Simulation summary

thermal atomic layer deposition of nickel on Ni(111) from cyclopentadienylnickel nitrosyl and then H$_{2}$O, doses: 10 Pa for 2 s then 100 Pa for 10 s, with 5 s purges by a mean-field microkinetic model on RPBE//rev-vdW-DF2 (worse than guessing on published processes) (remark: this model missed its lab check; the model has no sink for the precursor's carbon, so any that stays limits growth; no growth of Ni, with solid C favoured; that may be false, as this functional puts deposition too far uphill) → net Ni growth per cycle (100 °C) 0.00 atoms/nm², net Ni growth per cycle (200 °C) 0.00 atoms/nm², net Ni growth per cycle (300 °C) 0.078 atoms/nm²